Calculations on BaCu₂Al₂ (space group I4/mmm) with DFT-r2SCAN yield a computed band-gap energy of 0.00 eV.
Calculations on SrNiC (space group P4/nmm) with r2SCAN+rVV10 yield a computed band-gap energy of 0.00 eV.
With DFT-HSE06, we obtain for ordered Cs₀.₅Rb₁.₅O (space group Pn-3m) a computed band-gap energy of 2.67 eV.
Calculations on BaLa₂In₂Se₇ (space group Pbam) with DFT-HSE06 yield a computed band-gap energy of 1.54 eV.